PBEsol gives Co2ZnSn in Fm-3m (+2.4% biaxial strain in the (110) plane, other dimensions held) a magnetic moment of 0.12 μB per atom. PET-OMAD-S (machine-learned potential) predicts that BaBi in P-6m2 has a volume of 43.8 Å³ per atom.